Simulation summary

With rVV10, we obtain for C2H8FN4O4P [Cc] (under 3 GPa) a lowest zone-center optical phonon frequency (negative if imaginary) of 35.30 1/cm.

With PBEsol, we obtain for Pb2V3O8 [C2/m] a net spin moment of 0.23 μB per atom.

Calculations on SrClI [C2/m] with PBEsol+D3(BJ) (remark: without LO-TO splitting) yield a top zone-centre optical mode of 209 1/cm.

Calculations on ilmenite-type ZnSnO3 [R-3] (+1% uniaxial strain along [0001], other dimensions held) with rigid-ion Morse (force field) yield an E_strain of 0.796 meV atom⁻¹ and a uniaxial tensile stress (negative in compression) of 2.240 GPa.

Calculations on Hf3Pt [Pm-3n] with SevenNet-l3i5 (machine-learned potential) yield an E_f of -0.55 eV/atom.

Calculations on SrPbMo2O8 [I-4] with HSE06 yield a cell parameter a of 5.449 Å, a c lattice constant of 12.11 Å, a mass density of 5.679 g cm⁻³, an average distance from each atom to its closest neighbor of 1.906 Å, a d_min(Pb–first shell) of 2.626 Å and a longest Pb–neighbour distance in the first coordination sphere of 2.657 Å.

Calculations on WTa3S8 [P-6m2] with mBEEF yield a density of electronic states g(E) within roughly 0.4 eV on either side of the Fermi level of 0.478 states/eV per atom.

With PET-OMat-S (machine-learned potential), we obtain for TaRh2 [Immm] (on the lattice of TaPd2) a Voigt–Reuss–Hill shear modulus of 60.21 GPa, a Young's modulus E in the Hill approximation of 164.2 GPa, a Poisson's ratio νH in the Hill approximation of 0.364, a longitudinal wave speed cL in a polycrystal of 4.572 km s⁻¹, a polycrystalline shear wave velocity of 2.115 km s⁻¹ and a Debye temperature from elastic constants of 282.0 K.